{"formula": "ordered In₀.₅Ga₀.₅Se", "case": "ultrathin sheet, +3.2% uniaxial strain along a shortest lattice vector", "xc": "PBE", "remark": "doubtful", "electron affinity χ [eV]": 4.28}
{"formula": "SnSSe", "case": "ultrathin sheet", "xc": "rev-vdW-DF2", "remark": "doubtful", "electron affinity χ [eV]": 5.31}
{"formula": "HfZrO3Te", "case": "sheet", "xc": "PBEsol", "remark": "doubtful", "electron affinity χ [eV]": 4.13}
{"formula": "W3S5Se", "case": "sheet", "xc": "BLYP", "remark": "doubtful", "electron affinity χ [eV]": 3.49}
{"formula": "chromium thiobromide", "case": "ultrathin sheet, +2.4% uniaxial strain in its plane, at right angles to a shortest lattice vector", "xc": "HSE06", "electron affinity χ [eV]": 5.48}
{"formula": "Bi₂Se₂Te", "case": "ultrathin sheet", "xc": "RPBE+D3", "electron affinity χ [eV]": 4.70}
{"formula": "Cr4S3OBr4", "case": "sheet, +0.5% biaxial strain in its plane", "xc": "HSE03", "remark": "doubtful: the step to a band edge, which was taken from another method's bands, may not hold here", "electron affinity χ [eV]": 5.11}
{"formula": "ordered PbSnI₃.₅Br₀.₅", "case": "ultrathin sheet", "xc": "r2SCAN", "remark": "doubtful", "electron affinity χ [eV]": 3.87}
{"formula": "ordered InSe₀.₅S₀.₅", "case": "ultrathin sheet, +1.2% uniaxial strain along a shortest lattice vector", "xc": "PBE+D3", "remark": "doubtful", "electron affinity χ [eV]": 4.65}
{"formula": "ordered Ge₀.₅Sn₀.₅SSe", "case": "ultrathin sheet, -1.2% uniaxial strain along a shortest lattice vector", "xc": "HSEsol", "electron affinity χ [eV]": 5.44}
{"formula": "ordered GeS₁.₅Se₀.₅", "case": "ultrathin sheet, on the lattice of Sn2S3Se", "xc": "rSCAN", "remark": "doubtful", "electron affinity χ [eV]": 6.02}
{"formula": "ScSnSbS4", "case": "sheet", "xc": "AM05", "remark": "doubtful", "electron affinity χ [eV]": 4.25}
{"formula": "Pt₃GeSe₄", "case": "ultrathin sheet", "xc": "PBE", "remark": "doubtful", "electron affinity χ [eV]": 5.25}
{"formula": "nickelous chloride", "case": "ultrathin sheet, on the lattice of ZnCl2", "xc": "PBEsol", "electron affinity χ [eV]": 5.51}
{"formula": "molybdenum(IV) telluride", "case": "ultrathin sheet", "xc": "r²SCAN+rVV10+SOC", "electron affinity χ [eV]": 3.91}
{"formula": "lead(II) selenite", "case": "ultrathin sheet, +3% biaxial strain in its plane", "xc": "WC", "electron affinity χ [eV]": 2.46}
{"formula": "Ga6Se5S", "case": "sheet", "xc": "LDA", "electron affinity χ [eV]": 3.70}
{"formula": "SnAsSe₃", "case": "ultrathin sheet, +4.8% uniaxial strain in its plane, at right angles to a shortest lattice vector", "xc": "LDA", "electron affinity χ [eV]": 4.74}
{"formula": "GeSb₂SeTe₃", "case": "ultrathin sheet", "xc": "r2SCAN", "remark": "doubtful", "electron affinity χ [eV]": 4.01}
{"formula": "BiSb₃Se₆", "case": "ultrathin sheet", "xc": "MS2", "electron affinity χ [eV]": 4.86}
{"formula": "germanium carbide", "case": "ultrathin sheet, +1.6% uniaxial strain along a shortest lattice vector", "xc": "PBE+D3", "electron affinity χ [eV]": 2.48}
{"formula": "CdCl2", "case": "sheet", "xc": "PBEsol", "electron affinity χ [eV]": 3.94}
{"formula": "ordered W₀.₅Mo₀.₅S₂", "case": "ultrathin sheet", "xc": "PW91", "electron affinity χ [eV]": 4.05}
{"formula": "GeSb₂Se₄", "case": "ultrathin sheet, +0.75% biaxial strain in its plane", "xc": "MS2", "remark": "doubtful", "electron affinity χ [eV]": 4.84}
{"formula": "ordered Mg₀.₅Cd₀.₅Cl₂", "case": "ultrathin sheet, +0.75% biaxial strain in its plane", "xc": "HSE06@PBE", "electron affinity χ [eV]": 3.17}
{"formula": "ScSbSeTe₂", "case": "ultrathin sheet, -0.5% uniaxial strain along a shortest lattice vector", "xc": "PBE", "remark": "doubtful", "electron affinity χ [eV]": 4.96}
{"formula": "Bi₅SbS₉", "case": "ultrathin sheet", "xc": "optB88-vdW", "remark": "doubtful", "electron affinity χ [eV]": 5.39}
{"formula": "Hf2ZrTiN4Br4", "case": "sheet, +0.75% biaxial strain in its plane", "xc": "LDA", "remark": "doubtful", "electron affinity χ [eV]": 5.32}
{"formula": "ordered InTe₀.₅Se₀.₅", "case": "ultrathin sheet, -1% biaxial strain in its plane", "xc": "HSE06@PBE", "remark": "doubtful", "electron affinity χ [eV]": 4.02}
{"formula": "platinum(IV) selenide", "case": "ultrathin sheet, on the lattice of HfSe2", "xc": "PBEsol", "electron affinity χ [eV]": 4.35}
{"formula": "divanadium pentoxide", "case": "ultrathin sheet, -0.75% biaxial strain in its plane", "xc": "PBEsol+U", "electron affinity χ [eV]": 6.73}
{"formula": "WS2", "case": "sheet, +1% uniaxial strain in its plane, at right angles to a shortest lattice vector", "xc": "HSE06@PBE", "electron affinity χ [eV]": 3.47}